transition-state theory on optB88-vdW//r2SCAN+rVV10 predicts that the reaction Mo(CO)6 → Mo(CO)5* + CO at a full inhibitor layer of methanesulfonic acid (bound by MeSO3H + OH* → CH3SO3* + H2O; 3.4 per nm²) on amorphous SiO₂ surface with an OH density of 4.1 nm⁻² (10 Pa gas pressure, 1.45 nm² cell) (remark: not checked against measurements; one patch of a glass that a learned potential made; the slab has a lower form; with estimated vibrations) has a log10 of the net rate per site in s⁻¹ at 150 °C, ignoring competing reactions of -15.7, a log10 of the net rate per site in s⁻¹ at 250 °C, ignoring competing reactions of -12.8 and a log10 of the net rate per site in s⁻¹ at 350 °C, ignoring competing reactions of -10.8.
r2SCAN-D4//ωB97X-D3(BJ) gives the gas-phase dissociative ionization e⁻ + Cu(acac)(CNMe) → Cu(CNMe) + acac⁺ (rearranged) + 2 e⁻ (CNMe: methyl isocyanide, acac: acetylacetonato) (remark: not checked against measurements) a thermodynamic energy threshold E_thr at 0 K of 12.96 eV.
r2SCAN+rVV10 predicts that silicon replacing indium in cubic ordered In₀.₇₅Al₀.₂₅As in P4̄3m (chemically ordered alloy) has a net atomic charge of Si from Bader analysis, defect charge state +1 of 1.18 e.
r2SCAN predicts that an O atom (bonded to 4 In; 3.49 Å from the defect) (the lower in shift of 2 such) at interstitial H (charge +1; as a hydroxyl; nearest metals In at 2.4 Å, In at 2.4 Å, In at 2.8 Å, In at 2.9 Å and In at 3.3 Å) in non-crystalline In₂O₃ (remark: not checked against measurements; a learned potential made the glass; without the cell's charged background, about 0.2 eV higher per unit of positive charge; with the core hole its sign may differ) has an initial-state O 1s core-level shift (CLS) from the mean O binding energy in the defect-free film of -0.10 eV and a defect-induced initial-state shift in the O 1s binding energy of the same atom of 0.08 eV.
PBEsol on HSE06 geometries gives rhenium replacing gallium in monoclinic IGZO in P2/m (Ga and Zn arranged in rows, +3 charge state, total spin 1/2, symmetry close to Cs) a sum of Ga atomic spin populations of 0.02 electrons, a sum of In atomic spin populations of 0.02 electrons, a sum of O atomic spin populations of 0.35 electrons, a sum of Re atomic spin populations of 0.61 electrons and a sum of Zn atomic spin populations of 0.01 electrons.
r2SCAN-D4//ωB97X-D3(BJ) predicts that gaseous BMe (name: methylboron) has an adiabatic ionization potential of 8.35 eV.
HSE06 on r2SCAN geometries gives an O atom (bonded to 3 In and 1 Ga; 2.52 Å from the defect) at interstitial H (charge -1; as H on metal; nearest metals Zn at 1.8 Å, In at 1.8 Å, In at 2.8 Å, Ga at 2.9 Å and In at 3.0 Å) in a-InGaZnO (In:Ga:Zn = 4:1:1) (remark: such values missed their lab check; a learned potential made the glass; usually not the lowest form at this charge) an electric quadrupole coupling constant C_Q of the O-17 nucleus of -1.69 MHz.
transition-state theory on r2SCAN-D4//PBE0-D3(BJ) predicts that the gas-phase reaction GeEt4 + H2S → GeEt3(SH) + C2H6 (remark: not checked against measurements; the barrier from the reactants' complex may be much higher) has a log10(k_obs/s⁻¹) under pseudo-first-order conditions, 100 Pa co-reactant, 200 °C of -16.8, a log10(k_obs/s⁻¹) under pseudo-first-order conditions, 100 Pa co-reactant, 300 °C of -13.3 and a log10(k_obs/s⁻¹) under pseudo-first-order conditions, 100 Pa co-reactant, 400 °C of -10.9.
RPBE//rev-vdW-DF2 predicts that atomic O adsorbed on Si-terminated tetragonal MoSi2(112) precovered with 7.3 O per nm² (simulation cell of 1.24 nm² in the surface plane) (remark: the same calculation in rev-vdW-DF2 missed its lab check on clean surfaces; the surface itself rearranges; the layer rearranges into a lower form than its reference; the layer has a lower arrangement that the search missed; may include a further rebuilding of the surface) has a formation energy with H₂O(g) and H₂(g) as reference states of -1.92 eV and an adsorption energy difference from the bare surface (positive if weaker) of -1.45 eV.
r2SCAN+rVV10 predicts that initially bare amorphous HfO2, after adsorbing 5.0 HF per nm² (1.20 nm² cell) (remark: a rebuilt layer, which a real surface needn't reach; from a provisional projection; one patch of a glass that a learned potential made) has a mean ICOHP of the intact Hf–O back bonds before modification, for surface Hf bonded to 2 F of the added atoms of -5.62 eV and a final-state average ICOHP of the unbroken back bonds to O of surface Hf atoms having 2 added F neighbours of -4.34 eV.
PBEsol on HSE06 geometries predicts that nitrogen replacing oxygen in beta-gallia in C2/m (0 charge state, spin-1/2, at the O site with 3 Ga neighbors at an average distance of 1.87 Å, near-Cs symmetry) has a sum of Ga atomic spin populations of -0.01 electrons, a sum of N atomic spin populations of 0.80 electrons and a sum of O atomic spin populations of 0.21 electrons.
PBE0-D3(BJ)//ωB97X-D3(BJ) gives the gas-phase dissociative ionization e⁻ + GaBr3(PMe3) → GaBr2(PMe3) + Br⁺ + 2 e⁻ (remark: not checked against measurements) a thermodynamic energy threshold E_thr at 0 K of 15.58 eV.
HSE06 + transition-state theory with a kT/h prefactor gives dangling bond on a germanium atom with two Ge and one O nearest neighbors, in the vicinity of the SiO₂/Ge(001) interface (0.6 Å into the Ge from interface 1, total charge 0, reaction: Ge• + H2O → Ge-OH + H) (remark: one path at one site in one model; the bonds that change differ from those named; the released atom ends up bonded, not free; an end point may not be fully relaxed; not checked against measurements) a log10 of the ZPE-corrected reverse rate constant in s⁻¹ at 125 °C of 10.6 and a log10 of the ZPE-corrected reverse rate constant in s⁻¹ at 400 °C of 11.8.
PBE0-D3(BJ)//ωB97X-D3(BJ) gives the gas-phase dissociative electron attachment e⁻ + Rh(EtCp)(cod) → Rh(EtCp)⁻ + cod (cod: 1,5-cyclooctadiene) (remark: not checked against measurements) a thermodynamic energy threshold E_thr at 0 K of 3.06 eV.
collision-limit rate theory on CCSD(T)//ωB97X-D3(BJ) predicts that the gas-phase reaction CuCl + CH₃OH → Cu(CH₃O) + HCl (remark: the same calculation in ωB97M-V missed its lab check on rates; no saddle was found, and the real rate may be far lower; the pair may be trapped as a complex) has a decadic logarithm of an upper limit on the reaction rate constant in cm³ per molecule per second at 100 °C in the high-pressure limit of -27.0, a decadic logarithm of an upper limit on the reaction rate constant in cm³ per molecule per second at 200 °C in the high-pressure limit of -23.3, a decadic logarithm of an upper limit on the reaction rate constant in cm³ per molecule per second at 300 °C in the high-pressure limit of -20.8 and a decadic logarithm of an upper limit on the reaction rate constant in cm³ per molecule per second at 400 °C in the high-pressure limit of -19.0.
DD-RSH-CAM gives lanthanum replacing molybdenum in 2H-molybdenum diselenide (remark: less sure for a partly filled d or f shell; a charge may not be stable; this method missed its lab check) a triple acceptor level (3-/2-) above E_v of 1.24 eV and a triple acceptor level (3-/2-) below E_c of 0.14 eV.
r2SCAN predicts that the CsCl-type NiAl(110) / 4 atomic planes of W2N (fcc metal with ordered N in half of its octahedral holes)(001) / CsCl-type NiAl(110) junction (listed from the bottom up, matched at 3:2:3 surface cells, strained by up to 3.7%, each crystal's close-packed rows turned from the last one's by 11° then 11°) (remark: an idealized interface) has a net Bader charge per unit area on the bottom NiAl layer of 1.4 e/nm², a net Bader charge per unit area of the W₂N of -2.8 e/nm² and a net Bader charge per unit area of the upper NiAl of 1.4 e/nm².
ωB97M-V//ωB97X-D3(BJ) gives gaseous IrI(CO)3 (name: tricarbonyliodoiridium) a C 2p contribution to the orbital occupied by the extra electron at the optimized anion geometry of 40 %, an Ir 5d contribution to the orbital occupied by the extra electron at the optimized anion geometry of 17 %, an O 2p contribution to the orbital occupied by the extra electron at the optimized anion geometry of 17 %, an I 5p contribution to the orbital occupied by the extra electron at the optimized anion geometry of 9 %, a C 2s contribution to the orbital occupied by the extra electron at the optimized anion geometry of 7 % and a fraction of the excess-electron orbital not spanned by the occupied free-atom shells at the anion equilibrium geometry of 10 %.
r2SCAN with HSE06 band edges gives a manganese interstitial defect in germanium-I (dopant-favourable growth limit, μ_Mn − μ_Mn(elemental) = -0.45 eV) (remark: an unsure finite-size correction; a lower state may be missing; the defect may not keep this charge in a larger cell; not checked against measurements) a formation energy E_f of the defect with charge -1 for a Fermi level at the top of the valence band of 4.23 eV.
r2SCAN predicts that interstitial C at the coherent twin boundary on (111) in cubic iridium in Fm3̄m (remark: not checked against measurements) has a minimum segregation energy over the fault sites (E_seg < 0 when bound) of 0.110 eV and a segregation energy at the lowest-energy site near the fault (negative = bound) of 0.045 eV.
a collision-limit estimate on ωB97M(2)//PBE0-D3(BJ) predicts that the gas-phase reaction CaCl2 → CaCl + Cl (remark: not checked against measurements) has a log10 k_∞ (s⁻¹), upper bound, 200 °C of -35.5, a log10 k_∞ (s⁻¹), upper bound, 300 °C of -26.5 and a log10 k_∞ (s⁻¹), upper bound, 400 °C of -20.1.
scalar-relativistic Hartree-Fock gives an isolated neutral Si–Tc atom pair (spin treatment: unrestricted, state: lowest found) (remark: unlike r2SCAN's) a 2M_S at R = 0.4 Å of 3, a 2M_S at R = 1.2 Å of 3, a 2M_S at R = 1.3 Å of 3 and a 2M_S at R = 1.4 Å of 3.
harmonic transition-state theory on optB88-vdW//rev-vdW-DF2 gives AlH₂(acac)* → AlH₂* + acac* on CoAl(110) (Al/Co termination) (acac: acetylacetonate) (remark: the same calculation in rev-vdW-DF2 missed its lab check on barriers; a much lower path may exist) a log10 k_f(200 °C) in s⁻¹ of -8.7, a log10 k_f(300 °C) in s⁻¹ of -5.3, a log10 k_f(400 °C) in s⁻¹ of -2.8, a log10 of the reverse rate constant in s⁻¹ at 300 °C, per site at unit coverages of 6.2 and a log10 γ at 300 °C, γ = reaction probability per gas-surface collision of 0.0.
r2SCAN molecular dynamics predicts that one impact of a neutral 56 eV Ar atom on graphite(0001) (incident along the normal, aimed at a point 0.1 Å from the middle of the widest gap between the top atoms, on a line that passes 1.32 Å from C at the top and 1.36 Å from C at the top, slab at 0 K, at the moment of the greatest force on the projectile) (remark: the total energy wasn't well conserved; one trajectory, not a mean) has a projectile KE of 29.67 eV.